cubic BN (F-43m) with Be/(Be+B) = 1.56% (1.3×10²¹ cm⁻³) (periodic array of neutral dopants, at the undoped r2SCAN lattice, site symmetry -43m) was studied in DFT (r2SCAN) (remark: not checked against measurements), where its mean radius R1 of the first coordination shell of Be equals 1.648 angstrom, its deviation of the beryllium position from the ideal site equals 0.00 angstrom and its average nearest-neighbor distance of the replaced atom in the undoped crystal equals 1.563 angstrom. Within DFT (r2SCAN), 3C-SiC (F-43m) with Be on 1.56% of the Si sites (7.6×10²⁰ cm⁻³) (periodic array of neutral dopants, at the undoped r2SCAN lattice, site symmetry 3m) (remark: not checked against measurements; another form is close in energy, and other methods may prefer it) is found to have a mean radius R1 of the first coordination shell of Be of 1.936 angstrom, a smallest first-neighbour distance around beryllium of 1.837 angstrom, a longest bond length around Be of 2.235 angstrom, a deviation of the beryllium position from the ideal site of 0.21 angstrom, a mag. moment/dopant of 1.1 μB and an average nearest-neighbor distance of the replaced atom in the undoped crystal of 1.887 angstrom.